Simulation summary

| formula | space group | system | functional | remark | result |
|---|---|---|---|---|---|
| Ti(OMe)4 adsorbed on bare Mo(110) | - | coverage 0.89 per nm², intact | rev-vdW-DF2 | the same calculation in r2SCAN+rVV10 missed its lab check; counts from the monomer, though the vapour can be largely dimers | adsorption energy, defined as E(adsorbate/surface) − E(surface) − E(free adsorbate) -3.00 eV |
| Ru(cyclo[C(CHCH3)CHCHCHCH])(EtCp) adsorbed on Ru(0001) | - | - | rev-vdW-DF2 | - | shortest adsorbate-surface Ru-Ru bond length 2.56 Å; minimum adsorbate–surface C–Ru distance 2.15 Å; longest C-C bond length in the adsorbate 1.52 Å; max. Ru-C bond length (adsorbate) 2.34 Å; intra-adsorbate Ru–H bond length 1.86 Å; intra-adsorbate C–H bond length 1.15 Å |
| the reaction CH3CHCH3* → CH3CCH3* + H* on Si-terminated NiSi2(111) | - | - | optB88-vdW//rev-vdW-DF2 | not checked against measurements | Δ_rE for separately adsorbed species 1.10 eV |
| TiAl | P4/mmm | phosphorus at an interstitial site (Pᵢ), energetically preferred site, P with 4 Ti and 2 Al neighbors, referenced to P2 gas | r²SCAN | not checked against measurements; run without spin, though r2SCAN would give the crystal moments | energy of solution ΔE_sol (ZPE not included) -0.03 eV; ZPE-corrected solution energy 0.03 eV |
| Br atom transfer from adsorbed SiBr₂I₂ to the Si-terminated Mo₃Si(110) surface, leaving SiBrI₂* | - | - | optB88-vdW//rev-vdW-DF2 | the same calculation in rev-vdW-DF2 missed its lab check; no saddle, and the path may rise further | maximum energy along the proposed reaction path, relative to the adsorbed reactant 0.22 eV; E_a,app along the proposed path (gas-phase reactant as reference) -2.13 eV |
| H atom transfer from adsorbed SiH₃Br to the Si-terminated Mo₅Si₃(110) surface, leaving SiH₂Br* | - | - | optB88-vdW//rev-vdW-DF2 | the same calculation in rev-vdW-DF2 missed its lab check; the barrier may be too low, as DFT didn't follow the whole path; it probably has a faster way to split | activation energy (E_a) relative to the adsorbed reactant state 0.00 eV; E_TS − E(gas-phase reactant) -1.23 eV |
| wurtzite GaN | P6₃mc | bromine incorporated on the nitrogen sublattice (Br_N), charge +2, defect conc. 1E20 cm-3, w/o free-carrier scattering | r2SCAN + T-matrix and Boltzmann transport | this method missed its lab check on dopants that give free carriers; the defect's scattering is probably a little low | lattice thermal conductivity perpendicular to the c axis at room temperature 98.8 W/m-K; κ_L ∥ c at room temperature 96.6 W/m-K |
| free-standing (-111) slab of monoclinic (P21/c) ZrO₂ with 5 cation layers | - | 3 H₂O adsorbed on each surface per 44 Å² cell | LDA on r2SCAN+rVV10 geometries | not checked against measurements; sensitive to the arrangement of H | vacuum-level difference ΔE_vac between the two sides (absolute value) 0.00 eV |
| amorphous SiCN:H with a hydrogen content of 39 at.% (simulation cell Si₃₆N₂₂C₂₈H₅₄) | - | reaction Si-C + NH3 → Si-NH2 + H-C of one molecule with one Si-C bond, at one 1.92 Å Si–C linkage selected for a low-energy saddle point, target Si bonded to 2 N and 2 C, leaving C to 1 H and 3 Si, with Si–C–X angles of 93°, 102° and 146° | transition-state theory on r2SCAN+rVV10 | not checked against measurements; the glass is a bond-switching model; no tunnelling or back reaction | log10 of the pre-exponential factor in s⁻¹ at 25 °C, including the zero-point contribution 11.6; log10 of the rate constant in s⁻¹ from the pre-reaction complex at 400 °C 1.5; log10(r/s⁻¹) for the per-bond rate r at 400 °C and an equilibrium gas pressure of 1 bar -0.6; log10 of the pre-exponential factor in s⁻¹ at 400 °C, including the zero-point contribution 10.7; log10 of the rate constant in s⁻¹ from the pre-reaction complex at 900 °C 5.2; log10(r/s⁻¹) for the per-bond rate r at 900 °C and an equilibrium gas pressure of 1 bar 2.0 |
| bcc Mo(211) under a thin melt-quenched Ru layer | - | layer areal density 33 atoms/nm², average of 2 samples, 146 Å² in-plane cell | LAK + Boltzmann transport | the same calculation in r2SCAN missed its lab check; a learned potential made the layer; so thin a layer can crystallize, which makes the result depend on the cell; the samples are probably one ordered structure | fraction of drift momentum lost in surface scattering, 1 - p (0 if specular) 0.633; dρ/d(1/t) per surface in the thick-film limit, averaged over transport directions 7.50 μΩ cm nm; (ρ − ρ_bulk)·d per surface of a thick film, current parallel to [1-1-1] 6.76 μΩ cm nm; (ρ − ρ_bulk)·d per surface of a thick film, current parallel to [01-1] 8.25 μΩ cm nm |
| BaRh₂P₂ | I4/mmm | r2SCAN-relaxed structure | r2SCAN + Boltzmann transport with a constant mean free path | this method missed its lab check | apparent carrier conc. n_Hall at 295 K (from magnitude of avg. R_H) 5.16 ×10²² cm⁻³; 295 K Hall mobility per nm of MFP 0.887 cm²/(V s) |
| layered hexagonal (held flat) GaN with Mg on 25% of the cation sites and Nb on 12.5% of the cation sites | - | stress-free, one quasi-random Ga30Mg12Nb6N48 cell | GGA-PBEsol | the same calculation in HSE06 missed its lab check | calculated bandgap energy (counting any defect levels) 1.04 eV |